formula  system  theory  remark  Zn 2p core-level shift (CLS) from the mean Zn binding energy in the pristine film [eV]
amorphous InGaZnO4 of low density (4.75 g/cm³)  Zn atom (with a share of the trapped electrons; neighbours O at 1.92, 1.95 and 1.99 Å; nearest metal In at 2.68 Å; 1.59 Å from the defect) at an O vacancy (charge 0; the missing O was bonded to 1 In and 3 Zn; nearest metals Zn at 1.6 Å, In at 1.6 Å, Zn at 2.3 Å, Zn at 3.0 Å and Zn at 3.1 Å)  HSE06 ΔSCF on r2SCAN geometries  not checked against measurements; a learned potential made the glass; includes a lasting rearrangement of the glass  -0.39